DFT results

Task: estimate the HSE06+D3 result for Si3GeS4 (space group No. 5).
Answer: mean nearest-neighbour (NN) distance of silicon for a coordination number of 4 2.263 Å and mean nearest-neighbour (NN) distance of germanium for a coordination number of 4 2.323 Å

Task: estimate the r²SCAN result for Cd4Pt4SiGe3 (space group Pm).
Answer: mean nearest-neighbour (NN) distance of silicon for a coordination number of 4 2.469 Å and mean nearest-neighbour (NN) distance of germanium for a coordination number of 4 2.593 Å

Q: What does PBEsol give for LiAlSiGeO6 (space group P2)?
A: The mean nearest-neighbour (NN) distance of silicon for a coordination number of 4 is 1.624 Å and the mean nearest-neighbour (NN) distance of germanium for a coordination number of 4 is 1.734 Å.

Task: estimate the r²SCAN result for Pb2Si7Ge (space group No. 8).
Answer: mean nearest-neighbour (NN) distance of silicon for a coordination number of 4 2.434 Å and mean nearest-neighbour (NN) distance of germanium for a coordination number of 4 2.596 Å

Q: What does r²SCAN give for SnGeSi8 (space group No. 8)?
A: The mean nearest-neighbour (NN) distance of silicon for a coordination number of 4 is 2.396 Å.

Task: estimate the PBEsol result for Ag2Sn3SiAs6 (space group P1).
Answer: mean nearest-neighbour (NN) distance of silicon for a coordination number of 4 2.400 Å